compound	space group	theory	remark	energy of formation [eV/atom]
In3Ga3S2Te4	Cm, no. 8	MS-PBEl	doubtful: it includes the strain energy of another functional's geometry	-0.4
Co2Ni5Pt3Cu6	P1	PBEsol	-	0.0
Fe3Pt	I4/mmm, no. 139	MACE-MPA-0 (machine-learned potential)	doubtful: it relaxed to a cell whose proportions differ from the given one's by over 8%	-0.1
Fe4Co3	I4/mmm, no. 139	PBEsol	-	0.0
Ca2RuSi2	C2/m	PET-OMAD-S (machine-learned potential)	-	-0.6
ZrCrGe	P-62m, no. 189	r2SCAN	doubtful: it includes the strain energy of another functional's geometry	-0.5
Hf2ZrNi4Ge2Si2	Imm2, no. 44	GAM	-	-0.9
ordered Ba0.5Ca0.5PtGa	P-3m1, no. 164	r2SCAN+D3(BJ)	-	-0.9
NbCr	Pm-3m, no. 221	MACE-MPA-0 (machine-learned potential)	-	0.1
ordered Ta0.75Nb0.25Pd2	Immm, no. 71	MS-B86bl	doubtful: it includes the strain energy of another functional's geometry	-0.5
Sc3GeN	P4/mbm	HSE06	doubtful: it includes the strain energy of another functional's geometry	-1.2
ordered Hf1.75Ti0.25Sn	C2/m, no. 12	PBEsol	-	-0.3